Calculated properties

* gaseous pyridazine⁺, doublet, cation of: pyridazine: ωB97X-D3(BJ) algebraically smallest Hirshfeld charge of an individual CH moiety 0.16 e, highest sum of Hirshfeld atomic charges within one CH group 0.25 e, Hirshfeld charge q(N) per atom 0.09 e, lowest integrated Hirshfeld spin density on a single CH group 0.02, maximum Hirshfeld α − β electron population of any one CH group 0.06, integrated spin density on each N atom (Hirshfeld partitioning) 0.42
* gaseous pyrazole: ωB97X-D3(BJ) algebraically smallest Hirshfeld charge of an individual CH moiety -0.05 e, highest sum of Hirshfeld atomic charges within one CH group 0.05 e, charge from Hirshfeld population analysis on the N atom with no H attached -0.18 e, total Hirshfeld charge of the NH moiety 0.14 e